- Ga15BN16 [P3m1]: r²SCANh calculated band gap in the presence of spin-orbit coupling 3.21 eV, density ρ 6.10 g/cc, decomposition energy (negative if stable) 72 meV per atom